r²SCAN predicts that 4H-SiC (P63mc) doped with gallium to 1.3×10²¹ cm⁻³ (2.78% of the carbon sites) (periodic array of neutral dopants, site beside 4 Si (hexagonal), at the undoped r2SCAN lattice, site symmetry 3m) (remark: not checked against measurements; another form is close in energy, and other methods may prefer it) has a mean nearest-neighbor distance of Ga of 2.159 Å, a shortest nearest-neighbor distance of Ga of 2.148 Å, a longest nearest-neighbor distance of Ga of 2.162 Å, a displacement of Ga from the lattice site of 0.04 Å, a magnetic moment per dopant of 0.76 μB and a mean nearest-neighbor distance of the replaced atom in the undoped host of 1.886 Å.
r²SCAN predicts that Ga-doped SiGe (F-43m, 3.7×10²⁰ cm⁻³, 1.56% of Ge sites substituted) (atomically ordered alloy, regular array of charge-neutral dopants, local symmetry -43m, undoped lattice constants from r2SCAN) (remark: not checked against measurements) has a mean nearest-neighbor distance of Ga of 2.381 Å, a displacement of Ga from the lattice site of 0.00 Å and a mean nearest-neighbor distance of the replaced atom in the undoped host of 2.402 Å.